Simulation summary

the reaction cyclo[C(CHCH)CHCHCHCH]* + O* → cyclo[C(CHC)CHCHCHCH]* + OH* on Mo(110) by rev-vdW-DF2 (remark: this method missed its lab check) => E$_a$ relative to separately adsorbed reactants 1.30 eV
reaction Ru(cymene)(tmm)* + O* → Ru(cymene)* + CH2C(CH2)CH2O* on Ru(0001) precovered with 7.5 O per nm², 1.59 nm² cell, cymene: p-cymene, tmm: trimethylenemethane by optB88-vdW//rev-vdW-DF2 (remark: the same calculation in rev-vdW-DF2 missed its lab check on clean surfaces' barriers; only an estimate, as no saddle converged) => E$_a$ relative to separately adsorbed reactants 0.67 eV